Simulation summary

[DFT (PBE)] monoclinic PbGe3STe2Se [#6] (remark: doubtful: it includes the strain energy of another functional's geometry): energy of mixing from PbGe3SSe3 and PbGe3STe3 in the Pm structure = -9.260 meV/atom
[BLYP] Na2NiO2 [C2/m], Cu substituting for Ni, 1 in 7: net spin moment of the cell = 1 μB, largest spin moment on one atom = 0.493 μB
[PW91] (0001)-oriented hexagonal Ti3Sn surface, 7.0 Å film: theoretical band gap = 0.00 eV
[DFT (PBE)] (001)-oriented monoclinic FeNiSi2 surface [#4], 13.4 Å film (remark: doubtful): work function = 4.53 eV
[PBE+D3(BJ)] trigonal Nb2Mo2SSe7 [#156], Sb_Nb defect (next to 3 S and 3 Se), 25% Sb: lattice constant a = 3.353 Å, lattice constant c = 25.31 Å, mean distance from the doped site to its 6 nearest neighbours = 2.713 Å, change in volume per atom = 2.118 %
[r2SCAN meta-GGA] tetragonal bismuth oxyselenide (Bi2O2Se) [#139], neutral H_i defect, 25-atom cell, from the pure elements: formation energy = 1.39 eV
[PBE+D3(BJ)] monoclinic MoReSe4 [#8]: lattice constant a = 12.93 Å, lattice constant b = 3.232 Å, lattice constant c = 5.686 Å, density = 8.458 g/cm³, mean distance to the nearest neighbour = 2.513 Å, β of the conventional cell = 98.77 °
[DFT (PBE)] (101)-oriented tetragonal Ta2Co surface [#140], 7.7 Å film: surface energy = 2.79 J/m²
[DFT (PBE)] tetragonal Pt4CuAl10 [#139], neutral Va_Pt defect (site 1 of 2), 30-atom cell: density of states within about 0.4 eV of the Fermi level = 0.380 states/eV per atom
[PET-OMat-S (machine-learned potential)] (11-20)-oriented rhombohedral RuNi surface [#166], 7.9 Å film: surface energy = 2.42 J/m²
[DFT (PBEsol)] orthorhombic ScTaH2 [#47], Bi_Sc defect, under -0.75% of biaxial strain in the (001) plane ({001} on the underlying tetragonal axes), 25% Bi: lattice constant a = 2.998 Å, lattice constant b = 3.001 Å, lattice constant c = 5.132 Å, mean distance from the doped site to its 4 nearest neighbours = 2.450 Å, change in volume per atom = 4.473 %
[DFT (PBE)] orthorhombic Hf4Sn2SiGeO16 [#47]: mean distance from Ge to its 6 nearest neighbours = 1.947 Å